MgNi2In (space group P4/mmm) | DFT (r2SCAN) | electron occupation of the 3d subshell per nickel atom 9.0 | centroid of the occupied Ni 3d PDOS (EF = 0) -1.70 eV | electron occupation of the 5s subshell per indium atom 1.3 | centroid of the occupied In 5s PDOS (EF = 0) -6.60 eV | electron occupation of the 5p subshell per indium atom 2.8 | centroid of the occupied In 5p PDOS (EF = 0) -3.64 eV
Ag2AsS3 (space group Imm2) | DFT (r2SCAN) | E_form -0.1 eV atom⁻¹
K2ZrTeO6 (space group Fm-3m) | hybrid DFT (HSE06) | calculated energy gap 4.2 eV
Ir2HfAl (space group P4/mmm), Mössbauer hyperfine parameters of 193Ir | DFT (r2SCAN) | iridium isomer shift referenced to metallic iridium 0.49 mm/s
Rb3Ac3NpSe8 (space group R-3m) | r2SCAN+rVV10 | magnitude of the spin contribution to the neptunium magnetic moment in the presence of SOC 2.91 μ_B
Hf2In (space group P63/mmc) | DFT (r2SCAN) | volume per atom 22 Å3/atom
ScPd3 (space group P6_3/mmc) | DFT (r2SCAN) | 400–700 nm absorption cross section per volume of a sphere in water in the small-particle limit 9.6 μm²/μm³ | 700–1350 nm absorption cross section per volume of a sphere in water in the small-particle limit 5.1 μm²/μm³
La8PtAu2 (space group C2/m) | DFT (r2SCAN) | electron occupation of the 5d subshell per gold atom 9.4 | centroid of the occupied Au 5d PDOS (EF = 0) -4.95 eV
AgAu7In2Bi2 (space group C2/m) | DFT (r2SCAN) | N(EF) 0.38 per eV per atom
CaAcReO6 (space group P312) | DFT (r2SCAN) | average Ca Bader charge 1.58 e | average Ac Bader charge 2.41 e | average Re Bader charge 3.14 e | average O Bader charge -1.19 e
SrZnSb2 (space group Pnma) | r2SCAN+rVV10 | D_calc 5.96 g cm⁻³
Mg2CoRh5B2 (space group P4/mbm) | DFT (r2SCAN) | calculated energy gap 0.0 eV